formula & space group & functional & computed band gap [eV] \\
\hline
B1 F4 Ga1 & I$\bar{4}$2m & HSE & 6.25 \\
F6 Na1 Ru1 & P312 & DD-RSH-CAM & 8.61 \\